Simulation summary

the (43-71) twin boundary in WC-type TaN was studied in DFT-r2SCAN (remark: not checked against measurements), where its bulk W_sep on the GB planes equals 6.76 J/m2. CSL Σ3 asymmetric tilt grain boundary (77-5)/(-1 -1 11), common axis [1-10], in fcc silver was studied in DFT-r2SCAN (remark: not checked against measurements), where its bulk W_sep on the GB planes equals 2.03 J/m2. the symmetric [010] tilt grain boundary on the (101) plane in beta-tin was studied in DFT-r2SCAN (remark: not checked against measurements), where its bulk W_sep on the GB planes equals 0.88 J/m2. the (32-53) TB in h.c.p. Zr was studied in DFT-r2SCAN (remark: not checked against measurements), where its bulk W_sep on the GB planes equals 3.67 J/m2.